DFT results

At the rev-vdW-DF2 level, Al(N(CH₃)₂)Cl₂ adsorbate on Ni₂Al₃(10-11) with Al termination shows a zero-point energy change on adsorption of 0.02 eV, a net Bader charge on the adsorbate of -1.33 e, a work function change on adsorption (one adsorbate per 1.21 nm²) of 0.40 eV and a highest harmonic wavenumber of the adsorbate of 3000 cm-1.
According to rev-vdW-DF2, CF₂CCHC(CF₂)OH on θ-CuAl₂(101), Al/Cu termination has a zero-point energy change on adsorption of 0.01 eV, a net Bader charge on the adsorbate of -1.56 e, a work function change on adsorption (one adsorbate per 1.88 nm²) of 0.05 eV and a highest harmonic wavenumber of the adsorbate of 3443 cm-1.